{"formula": "TiSiC2", "sg": "R3m, rhombohedral", "case": "-1% [0001] uniaxial strain", "xc": "PBE", "elastic strain energy [meV per atom]": 1.211, "uniaxial stress (+ tensile, − compressive) [GPa]": -3.206}
{"formula": "alpha-Ta2C", "case": "biaxially strained by -1.5% in the (0001) plane", "xc": "PET-MAD-S 1.6 (machine-learned potential)", "elastic strain energy [meV per atom]": 8.934, "mean biaxial stress (tension positive) [GPa]": -6.889}
{"formula": "SnSi2O6", "sg": "C2, monoclinic", "case": "+0.5% [100] uniaxial strain", "xc": "rigid-ion Morse (force field)", "elastic strain energy [meV per atom]": 0.044, "uniaxial stress (+ tensile, − compressive) [GPa]": 0.230}
{"formula": "MgAl2S2Se2", "sg": "I4_1md, tetragonal", "case": "+3.6% biaxial strain in (001), no Poisson relaxation", "xc": "PBEsol", "elastic strain energy [meV per atom]": 23.86, "mean biaxial stress (tension positive) [GPa]": 4.939}
{"formula": "ScYAl2N4", "sg": "P2/m, monoclinic", "case": "-4.5% biaxial strain in (010), no Poisson relaxation", "xc": "PBEsol", "elastic strain energy [meV per atom]": 80.12, "mean biaxial stress (tension positive) [GPa]": -29.68}
{"formula": "HfTa3NbC5", "sg": "Imm2, orthorhombic", "case": "biaxially strained by -1.5% in the (001) plane", "xc": "PET-OMat-S (machine-learned potential)", "elastic strain energy [meV per atom]": 9.575, "mean biaxial stress (tension positive) [GPa]": -9.106}
{"formula": "HfTiO4", "sg": "Pc, monoclinic", "case": "+1% biaxial strain in (001), no Poisson relaxation", "xc": "PET-OMat-S (machine-learned potential)", "elastic strain energy [meV per atom]": 3.196, "mean biaxial stress (tension positive) [GPa]": 4.545}
{"formula": "HfNbO4", "sg": "R-3m, rhombohedral", "case": "+3.6% [0001] uniaxial strain, lateral dimensions fixed", "xc": "CHGNet 0.3.0 (machine-learned potential)", "elastic strain energy [meV per atom]": 11.39, "uniaxial stress (+ tensile, − compressive) [GPa]": 9.430}
{"formula": "MoVS3Te", "case": "nanosheet, isotropic in-plane strain of -1.2%", "xc": "PET-OMat-S (machine-learned potential)", "elastic strain energy [meV per atom]": 3.429, "mean normal membrane stress (tension positive) [N/m]": -1.506}
{"formula": "beta-quartz SiO2", "case": "-2.25% [0001] uniaxial strain, lateral dimensions fixed", "xc": "non-SCC DFTB (tight binding)", "elastic strain energy [meV per atom]": 4.460, "uniaxial stress (+ tensile, − compressive) [GPa]": -4.903}
{"formula": "SnPt2S6", "sg": "P-31m, trigonal", "case": "biaxially strained by +2% in the (0001) plane", "xc": "SevenNet-l3i5+D3(BJ) (machine-learned potential)", "elastic strain energy [meV per atom]": 6.708, "mean biaxial stress (tension positive) [GPa]": 2.692}
{"formula": "Al2TaNbS8", "sg": "C2", "case": "+3% biaxial strain in the (001) plane, other dimensions held", "xc": "PBEsol", "elastic strain energy [meV per atom]": 5.239, "mean biaxial stress (tension positive) [GPa]": 1.197}
{"formula": "WMo2", "sg": "Fmmm, orthorhombic", "case": "+4.5% [001] uniaxial strain, lateral dimensions fixed", "xc": "EAM (force field)", "elastic strain energy [meV per atom]": 42.52, "uniaxial stress (+ tensile, − compressive) [GPa]": 18.42}
{"formula": "Ba2Bi2O2Se3", "sg": "C2/m", "case": "+0.75% uniaxial strain along [010]", "xc": "PBEsol", "elastic strain energy [meV per atom]": 0.281, "uniaxial stress (+ tensile, − compressive) [GPa]": 0.526}
{"formula": "Sn2GeSe3", "sg": "P-3m1, trigonal", "case": "biaxially strained by -1.5% in the (10-10) plane", "xc": "PBE", "elastic strain energy [meV per atom]": 3.629, "mean biaxial stress (tension positive) [GPa]": -1.496}
{"formula": "MgZn3O4", "sg": "Pmm2, orthorhombic", "case": "-1.6% [100] uniaxial strain", "xc": "PBEsol", "elastic strain energy [meV per atom]": 1.094, "uniaxial stress (+ tensile, − compressive) [GPa]": -1.709}